Simulation summary

1. aqueous cleavage of the Si-C bond of SiF3-CH=CH2 (a cluster model of a low-k film, as made or after a plasma) by F⁻, associative attack at 1 molar etchant, with 3 more water molecules included explicitly: PBE0-D3(BJ)/SMD//B3LYP-D4 (remark: this method missed its lab check) Gibbs energy barrier at 25 °C (largest rise from the reactants or any minimum reached first) 106.1 kJ/mol, log10 of the Eyring rate per bond in s⁻¹ (25 °C, 1 mol/L of etchant) -5.8